AuFrSe$_2$ [P4/mbm]
functional: r²SCAN+rVV10
average Bader volume per Fr atom: 38.7 Å3
average Bader volume per Au atom: 26.4 Å3
average Bader volume per Se atom: 33.2 Å3

FrGeAt3 [R3m]
functional: r²SCAN+rVV10
nearest-neighbour bond length d(Ge–At): 2.84 Å
nearest-neighbour bond length d(Fr–At): 4.27 Å

Ba3AgO [C2/m]
functional: r²SCAN+rVV10
K$_0$: 18 GPa

AlZn$_2$IrLa [Imm2]
functional: DFT (r2SCAN)
per-atom electron population of the occupied Zn(3d) states: 9.9
centroid of the occupied Zn 3d PDOS (E$_F$ = 0): -7.41 eV
per-atom electron population of the occupied Al(3p) states: 2.6
centroid of the occupied Al 3p PDOS (E$_F$ = 0): -3.15 eV

Sr3DyRhO6 [R-3c]
functional: GW (G₀W₀@r²SCAN)
remark: 4f levels left out
calculated band gap E$_g$: 4.24 eV

OsLaRb$_2$O$_6$ [Fm$\bar{3}$m]
functional: DFT (r2SCAN)
magnetic moment at the Os site: 0.40 μB

Al$_2$PtHf$_2$ [P4/mbm]
functional: DFT (r2SCAN)
mean ε2 over 800–2500 nm (interband only, no Drude term): 20

AgPdRhF6 [P42nm]
functional: r²SCAN shifted to the HSE06 gap
long-wavelength limit of the optical refractive index n$_∞$: 2.06
clamped-ion dielectric permittivity ε(∞): 4.25
n at 589 nm: 3.01
optical birefringence (λ → ∞): 0.015
refractive-index anisotropy at 589 nm: 0.238
direct absorption onset at α = 1 μm⁻¹: 2.00 eV